Calculated properties

Crystal & Space group & Functional & Result \\
\hline
YRu6P4 & P-6m2 & r²SCAN & Im ε_inter at ħω = 3 eV 19; Im ε_inter at ħω = 5 eV 11 \\
triple perovskite NaBa3Ir2O9 & P6_3/mmc & r²SCAN & shear modulus of elasticity 33.6 GPa; Young's modulus (Y) 89.8 GPa; Poisson's ratio ν 0.34; density 7.38 g/cm^3; K 91.2 GPa; universal elastic anisotropy index 1.1 \\